DFT results

According to r²SCAN+rVV10, the Mo(110)/SrHfO3(001) interface has a separation between the metal and substrate slabs of 1.45 Å.
At the r²SCAN+rVV10 level, Ru(0001) [P63/mmc] with a Ti2InN(0001) [P63/mmc] overlayer, fit 2 shows a work of interfacial separation of 5.78 J m-2, a shortest interatomic distance across the interface of 2.40 Å and a Φ(Ti2InN) − Φ(Ru) of -0.280 eV.
At the r²SCAN+rVV10 level, a bilayer with Mg(OH)2 on top of MoSSe shows a binding energy per unit area of 15.0 meV/Å², a separation between the two sheets of 2.49 Å and an interfacial dipole step ΔV of -0.176 eV.
At the r²SCAN+rVV10 level, MgO(100) [Fm-3m] with a ZnSe(110) [F-43m] overlayer shows a work of interfacial separation of 0.291 J m-2, a shortest interatomic distance across the interface of 2.91 Å and an interface dipole barrier of 0.367 eV.
According to r²SCAN+rVV10, Li3NbO4(100) [I-43m] with a Ba2CaWO6(001) [I4/m] overlayer has a work of interfacial separation of 1.50 J m-2, a shortest interatomic distance across the interface of 2.09 Å and an interface dipole barrier of -0.588 eV.
At the r²SCAN+rVV10 level, LiCoO2(0001) [R-3m] with a Rb2Se(111) [Fm-3m] overlayer shows a work of interfacial separation of 0.911 J m-2, a shortest interatomic distance across the interface of 2.75 Å and an interface dipole barrier of -0.338 eV.
At the r2SCAN level, a (100)-oriented surface of pyrochlore bismuth tin oxide shows a specific surface energy of 1.17 J m-2.
According to r²SCAN+rVV10, Ca2SiO4(100) [Pnma] with a Pt(100) [Fm-3m] overlayer (remark: this method failed a lab check: work of separation) has a work of interfacial separation of 1.02 J m-2.
At the r²SCAN+rVV10 with HSE06 band edges level, P63/mmc BN(0001) on R-3m Sb2Te3(0001) shows a valence band offset Ev(BN) − Ev(Sb2Te3) of -1.91 eV and a conduction band offset Ec(BN) − Ec(Sb2Te3) of 3.39 eV.
According to r²SCAN+rVV10 with HSE06 band edges, I4/mmm Rb2CaH4(001) on Pn-3m Cu2O(110) has a valence band offset Ev(Rb2CaH4) − Ev(Cu2O) of -1.64 eV and a conduction band offset Ec(Rb2CaH4) − Ec(Cu2O) of 0.833 eV.
According to r2SCAN, Cu/CdSe(000-1) has an interfacial energy per unit area (γ_int) of 0.966 J m-2.
According to r²SCAN+rVV10, the monolayer ZrS2/NbN(100) interface has an unrelaxed work of adhesion of 1.79 J m-2, a sheet-to-surface distance of 2.55 Å, a WF of the contact of 3.20 eV and a vacuum level shift on adding the 2D layer of 2.00 eV.
At the r²SCAN+rVV10 level, BiNbO4(010) [Pnna] with a CaPdF6(01-12) [R-3] overlayer shows a work of interfacial separation of 0.253 J m-2, a shortest interatomic distance across the interface of 2.70 Å and an interface dipole barrier of 1.41 eV.
At the r²SCAN+rVV10 level, Au(001) on SnO2(101) (rutile structure) (remark: this method failed a lab check: a work of adhesion's change between two substrates) shows a work of separation (WoS) of 1.22 J m-2, a Wad (capped at 2γ_metal) of 1.22 J m-2 and a wetting angle of 97.3 deg.
At the r²SCAN+rVV10 level, CuAlTe2(001) [I-42d] with a HoS(100) [Fm-3m] overlayer shows a shortest interatomic distance across the interface of 2.85 Å and an interface dipole barrier of -3.06 eV.
According to r²SCAN+rVV10, the monolayer WS2/Ti3C2Cl2 interface has an unrelaxed work of adhesion of 0.305 J m-2, a sheet-to-surface distance of 3.20 Å, a WF of the contact of 4.53 eV and a vacuum level shift on adding the 2D layer of 0.136 eV.